DFT results

Hf4MnFeIr2 (P4/mmm), 1 + 1 superlattice | SevenNet-0 (machine-learned potential) | Voigt–Reuss–Hill shear modulus 14.34 GPa | E$_{VRH}$ 41.82 GPa | ν$_{VRH}$ 0.459 | longitudinal wave velocity of the polycrystalline aggregate 3.529 km s⁻¹ | polycrystalline transverse sound velocity 0.976 km s⁻¹ | θ$_D$^el 129.8 K
CuAuS2F2 (P2/m), 1 + 1 superlattice | r2SCAN+D3(BJ) | ΔE$_f$ -0.62 eV/atom
SnPbTe$_2$ (R3m, no. 160) | PBEsol | cell volume per atom 32.9 A^3/atom
MoTaC$_2$ (P$\bar{6}$m2, no. 187), (1+1) SL | MACE-MPA-0 (machine-learned potential) | ΔE$_f$ -0.20 eV/atom
LiAuSe (Cmcm) | HSE06 | unit-cell parameter a 4.756 angstrom | b 10.87 angstrom | lattice parameter c 5.837 angstrom | ρ 6.227 g/cm³ | mean nearest-neighbor separation 2.479 angstrom | Se–neighbour distance averaged over the 4 closest atoms 2.495 angstrom
In$_4$NiCuAg$_2$ (P$\bar{6}$m2, no. 187), (1+1) SL | WC | cell volume per atom 18.3 A^3/atom
ZnMg3SeSTe2 (Pmm2), 1:1 superlattice | PET-MAD-S 1.6 (machine-learned potential) | ΔE$_f$ -1.15 eV/atom
SnCu$_3$ (P6$_3$/mmc, no. 194) | r2SCAN | power reflection coefficient at 589 nm 62.13 % | index of refraction at 193 nm 1.264 | Im(ñ) at 193 nm 2.101
CoNiGa2 (P4/mmm), 3 + 3 superlattice | PBEsol | ρ 9.149 g/cm³ | mean nearest-neighbor separation 2.471 angstrom | unit-cell parameter a 2.857 angstrom | lattice parameter c 17.15 angstrom | Co–neighbour distance averaged over the 8 closest atoms 2.465 angstrom | Ni–neighbour distance averaged over the 8 closest atoms 2.484 angstrom
RhNiCs$_2$S$_4$ (P2/m, no. 10), (1+1) SL | HISS | net spin moment 0.12 μ_B/atom
Lu$_2$H$_2$ClI$_3$ (P3m1, no. 156) | HSE06+D3 | direction-averaged hole mass m$_h$ (harmonic mean) 1.017 m0
ScSmAs$_2$ (R$\bar{3}$m, no. 166) | PBEsol | density of states within about 0.4 eV of the Fermi energy 2.036 states/eV per atom | spin polarisation of the electronic states near the Fermi level 86.96 % | largest atomic spin magnetic moment 5.249 Bohr magnetons
CsBiS2 (R3m) | PBEsol | ΔE$_f$ -0.81 eV/atom
Gd3GaO (Pm-3m) | PBEsol | unit-cell parameter a 4.699 angstrom | ρ 8.920 g/cm³ | mean nearest-neighbor separation 2.544 angstrom | Ga–neighbour distance averaged over the 12 closest atoms 3.323 angstrom
NiPtAu2Ag4 (Pc), 2 + 2 superlattice | v2-sregTM | net spin moment 0.07 μ_B/atom
ZrMoSe4 (Cm) | LDA | density of states within about 0.4 eV of the Fermi energy 0.614 states/eV per atom